Computed values

Q: What does GGA-PBEsol give for AlIrPt in P3m1?
A: The density of states within about 0.2 eV of the Fermi level is 0.361 states/eV per atom, the mean Fermi velocity is 7.111 10⁵ m/s, the Drude plasma energy (mean over directions) is 6.105 eV, the Drude plasma energy (in the basal plane) is 7.182 eV, the Drude plasma energy (along c) is 2.938 eV and the resistivity times mean free path, ρλ (mean over directions) is 10.18 10⁻¹⁶ Ω m².

Task: estimate the WC result for Cu4Pt in Immm (+2.4% biaxial strain parallel to (001)).
Answer: density of states within about 0.2 eV of the Fermi level 0.347 states/eV per atom

Task: estimate the GGA-PBE result for Au2CaSe4Zr in Imm2 (in the unit cell of SrAu2ZrSe4).
Answer: density of states within about 0.2 eV of the Fermi level 0.146 states/eV per atom

Task: estimate the LDA result for SbVTe4 in P-6m2.
Answer: density of states within about 0.2 eV of the Fermi level 0.675 states/eV per atom, spin polarisation near the Fermi level -20.48 % and largest spin moment on one atom 0.610 μB